First-principles data

When a surface Y atom (bonded to 5 O, and to Cl of the adsorbate; 0.8 Å below the adsorbate-free surface's top heavy atom; one of 3 alike) beside reacted MoO2Cl2 (split into ClMoO2 (on O and Y) and Cl (on Y)) on bare bixbyite Y2O3(111) (coverage 0.52 per nm²) is calculated with r2SCAN ΔSCF on r2SCAN+rVV10 geometries (remark: its lab check passed, but had no case like this; its calibration, in a metal, may not carry over; other products may be lower; less sure for a transition metal in a compound), the core-level Y 3d5/2 binding energy (from the vacuum level of the adsorbate-free surface, calibrated to one measured line) is 160.91 eV.

When the gas-phase reaction AlH2(Me-amd) → AlH2(CH3) + CH3NCNCH3 (Me-amd: N,N'-dimethylacetamidinate) is calculated with PBE0-D3(BJ) (remark: a bond opens before this saddle, over an unknown barrier), the magnitude of the transition state's imaginary frequency is 415 cm-1, the C-C distance in the transition state (breaking bond) is 2.155 Å, the Al-N distance in the transition state (breaking bond) is 1.887 Å and the Al-C distance in the transition state (forming bond) is 2.091 Å.

When the reaction Hthd → C11H19O2* + H* (by C-H scission; Hthd = 2,2,6,6-tetramethyl-3,5-heptanedione (enol)) on bare Mo(110) (1.54 nm² cell, gas at 10 Pa) is calculated with transition-state theory on optB88-vdW//r2SCAN+rVV10 (remark: r2SCAN+rVV10 missed its lab check on sticking probabilities; with estimated vibrations), the log10 of the rate constant of the reaction from the adsorbed state in s⁻¹ (250 °C) is 7.0.

When the perfect screw dislocation in Si (Fd-3m) (Burgers vector 1/2⟨110⟩, line along ⟨110⟩, core structure: shuffle set, in the middle of a six-membered ring, dipole array with cores 19 Å apart) is calculated with dielectric-dependent r2SCAN hybrid on r2SCAN geometries (remark: not checked against measurements), the line energy (core and elastic parts) is 1.125 eV/Å.

When an α-In₂Se₃ monolayer (relaxed from a polar start, fourfold metal below and sixfold above) is calculated with DFT-LDA (remark: not checked against measurements; another form is lower than the polar one), the valence band maximum relative to the vacuum above is -6.485 eV and the conduction band minimum relative to the vacuum above is -5.734 eV.

When an O atom (bonded to 4 In; 3.77 Å from the defect) at interstitial H (charge +1; as a hydroxyl; nearest metals In at 2.4 Å, In at 2.6 Å, In at 2.7 Å, Zn at 2.7 Å and In at 3.1 Å) in a-InGaZnO (In:Ga:Zn = 4:1:1) is calculated with LAK on r2SCAN geometries (remark: such values missed their lab check; a learned potential made the glass), the quadrupole coupling C_Q of ¹⁷O is 3.42 MHz.

When a surface W atom (bonded to H and 10 W; level with the adsorbate-free surface's top heavy atom) beside reacted B2H6 (split into BH3 (on W), BH2 (on W) and H (on W)) on clean W(110) surface (coverage = 0.88/nm2) is calculated with RPBE ΔSCF on r2SCAN+rVV10 geometries (remark: its lab check passed, but had no case like this; other products may be lower), the core-level W 4f7/2 binding energy (from the Fermi level, calibrated to one measured line) is 31.19 eV and the core-level W 4f7/2 binding-energy shift (relative to the substrate's own line) is -0.20 eV.

When CH(ads) on Si-precovered Rh(111) with an Si areal density of 15.9 × 10^14 cm⁻² (1.01 nm² of surface per periodic cell) is calculated with r2SCAN+rVV10//rev-vdW-DF2 (remark: the same calculation in rev-vdW-DF2 missed its lab check on clean surfaces; the slab's lower magnetic state isn't used), the formation energy (against CH4(g) and H2(g)) is 0.93 eV and the change in adsorption energy from the clean surface (positive if weaker) is 0.33 eV.

We ran scalar-relativistic r2SCAN on a single gas-phase pair of neutral Nb and Ag atoms (energetically most favorable electronic state identified) and found that its highest occupied orbital energy (0.3 Å apart) is -5.08 eV, its highest occupied orbital energy (0.35 Å apart) is -3.16 eV, its highest occupied orbital energy (0.4 Å apart) is -4.19 eV, its highest occupied orbital energy (0.45 Å apart) is -3.42 eV, its highest occupied orbital energy (0.5 Å apart) is -4.21 eV and its highest occupied orbital energy (0.6 Å apart) is -4.03 eV.

When Si-N bond scission by aqueous HF in Si(NH₂)₂F-NHSiH₃ (a model cluster for Si3N4) (3 additional explicit water molecules, 1 M etchant, associative pathway, not the lowest path found) is calculated with LC-ωPBE-D3(BJ)/SMD//B3LYP-D4 (remark: this method missed its lab check; ωB97M-V's Si-N barriers are far below those from measured etch rates), the Gibbs energy barrier at 25 °C (largest rise from the reactants or any minimum reached first) is 76.3 kJ/mol.

When the etch step (*N)2(*NH)Si(NH2) + HF(g) + NH3(g) → (*N)(*NH)SiF(NH2) + *NH + NH3(g) (HF breaking the Si-N back bond (to *N), with NH3 as the proton's relay) on β-Si3N4(0001) with 6.0 NH2 and 6.0 NH per nm² (1.50 nm² cell) is calculated with RPBE//r2SCAN+rVV10 (remark: r2SCAN+rVV10 missed its lab check on barriers; a better way to the gas may need less), the overall barrier (largest rise from any state to a later one, desorption included) is 2.05 eV.

We ran DFT (r2SCAN) on an O vacancy (charge +1; the missing O was bonded to 1 Ga and 2 Zn; nearest metals Ga at 1.7 Å, Zn at 1.9 Å, Zn at 2.3 Å, Ga at 3.0 Å and Ga at 3.5 Å) in amorphous GaZnO_x (Ga/Zn = 1/2) (remark: not checked against measurements; a learned potential made the glass; this form is never the stable one in HSE06) and found that its standard deviation of the whole ESR pattern from In, Ga and H hyperfine splittings is 80.8 mT, its standard deviation of the whole ESR pattern from In, Ga and H hyperfine splittings (without the nucleus that adds most) is 1.8 mT and its participation ratio of the spin (as a share of a cell of about 160 atoms) is 0.046.